Calculated properties

formula, space group, case, method, theoretical band gap [eV]
CdZn4Se3Te2, "Cm, no. 8", +1.6% (001) biaxial strain, HSE, 1.65
SrCuMnGe2, "I-4m2, no. 119", -, LDA, 0.00